We ran r²SCAN on Ga3Al2P4As (R3m, rhombohedral) (+1.5% biaxial (0001) strain at constant perpendicular cell length) and found that its electron effective mass m* is 0.36 m_e.
When CsCdCoH6 (P312, trigonal) (9 GPa) is calculated with HSE (remark: doubtful), the electron effective mass m* is 1.11 m_e.
When orthorhombic antiperovskite Sr3SiO (applied [010]–[001] shear of +6.75%) is calculated with GGA-PBEsol (remark: doubtful: the gap is so narrow that the bands may be inverted), the electron effective mass m* is 0.12 m_e.
When layered lithium chromium oxide (+1.6% uniaxial deformation along [0001]) is calculated with PBEsol+U (remark: not the ground state), the electron effective mass m* is 1.38 m_e.
We ran GGA-PBEsol on HfMo2S8 (P-3m1, trigonal) and found that its electron effective mass m* is 0.72 m_e.
When CH4As2Te (P21/c) is calculated with rVV10, the electron effective mass m* is 0.96 m_e.
We ran HSE on BaAg2SiO3Se (Cmm2) and found that its electron effective mass m* is 0.35 m_e.
When Mg5HgSTe5 (Pmm2, orthorhombic) (with the lattice vectors of Cd5HgSTe5) is calculated with GGA-PBEsol, the electron effective mass m* is 0.15 m_e.
When scandium oxide (Sc2O3) (Pbca, orthorhombic) (biaxially strained by +3.6% in the (100) plane) is calculated with HSE (remark: doubtful: the result may have an error that comes from the set-up or the analysis), the electron effective mass m* is 2.67 m_e.
When CsKNa2Cd4P4 (I4mm, tetragonal) is calculated with WC (remark: doubtful: the gap is so narrow that the bands may be inverted), the electron effective mass m* is 0.07 m_e.
We ran GGA-PBEsol on ZrSnS4 (P-4m2, tetragonal) (remark: doubtful) and found that its electron effective mass m* is 0.37 m_e.
When CaSrO4 (C2/m) (at 12 GPa) is calculated with r²SCAN, the electron effective mass m* is 0.62 m_e.
We ran GGA-PBEsol on CsAlSe2 (C2/c, monoclinic) (remark: doubtful: two programs disagree under PBEsol) and found that its electron effective mass m* is 0.26 m_e.
When half-Heusler TiPtGe (F-43m) (+2.4% biaxial strain in the (110) plane, other dimensions held) is calculated with GGA-PBEsol (remark: doubtful), the electron effective mass m* is 0.54 m_e.
When C2H6Zn (P21/c) is calculated with r²SCAN+rVV10, the electron effective mass m* is 1.03 m_e.
We ran HSE on Sn3Ge2SiN8 (R3m) (+1% uniaxial strain along [1-100]) and found that its electron effective mass m* is 0.24 m_e.
When YAgSTe (R-3m, rhombohedral) (with the lattice vectors of YAuSTe) is calculated with r²SCAN+rVV10, the electron effective mass m* is 0.72 m_e.
We ran GGA-PBEsol on Cs2SeS2 (Cmc2_1, orthorhombic) (-3% uniaxial deformation along [001]) and found that its electron effective mass m* is 0.56 m_e.
When Hf3ZrO8 (I-42m, tetragonal) (+2% biaxial (001) strain at constant perpendicular cell length) is calculated with GGA-PBEsol, the electron effective mass m* is 0.79 m_e.
We ran HSE on Na9NTe3 (Pm-3m, cubic) and found that its electron effective mass m* is 0.19 m_e.
We ran GGA-PBEsol on delafossite copper scandium oxide (R-3m, rhombohedral) and found that its electron effective mass m* is 0.66 m_e.
We ran LDA on helium (He) (Fm-3m, cubic) (4.5 GPa) and found that its electron effective mass m* is 0.81 m_e.
When Lu2MoWN6 (R3, rhombohedral) is calculated with optB88-vdW, the electron effective mass m* is 0.58 m_e.
We ran rSCAN on Cs2YScO4 (P-3m1, trigonal) and found that its electron effective mass m* is 0.47 m_e.